Compound, Symmetry, System, Functional, Remark, Result
Al1 As4 Ga5 P2, "R3, no. 146", uniaxial [1-100] strain of +3.6%, HSE, -, average strain perpendicular to the loading direction -0.789 %
Li3 Nb1 S3 Te1, "R3m, no. 160", (0001) in-plane biaxial strain of -1%, TM, doubtful: the cell isn't fully relaxed, calculated direct band gap 2.586 eV
Al1 Au2 Cu1, "P4/mmm, no. 123", -, HSE, -, N(E) within ~0.2 eV of EF 0.214 states/eV per atom; mean Fermi speed 13.67 10⁵ m/s
Ba1 Ga1 Pt4, "F-43m, no. 216", -, PET-OMat-S (machine-learned potential), -, average volume per atom 20.0 Å3/atom
Mg2SnGeAsP3, P1, -, GGA-PBEsol, doubtful, "orientationally averaged electronic relative permittivity εr,∞ 10.17; direction-averaged n(0) 3.190"
Lu2PbI2, R-3m, -0.75% biaxial strain in the (0001) plane, r2SCAN+D3(BJ), -, strain energy per atom 1.000 meV atom⁻¹; average in-plane stress (σxx + σyy)/2 (tensile > 0) -0.602 GPa
Al2 Ga1 Si1 Sr1, "I4mm, no. 107", -, HSE, without LO-TO splitting, highest Γ-point phonon frequency 325 1/cm
Ge6SiC, P3m1, -0.75% biaxial strain in the (0001) plane, PET-OMAD-S (machine-learned potential), -, strain energy per atom 1.153 meV atom⁻¹; average in-plane stress (σxx + σyy)/2 (tensile > 0) -1.271 GPa